| crystal | functional | valence band offset Ev(film) − Ev(substrate) [eV] | conduction band offset Ec(film) − Ec(substrate) [eV] |
|---|---|---|---|
| P4_2/mnm TiO2(101)/R-3m CdCN2(01-12) stack, coincidence cell 2 | r2SCAN+rVV10 with HSE06 band edges | -0.858 | -1.08 |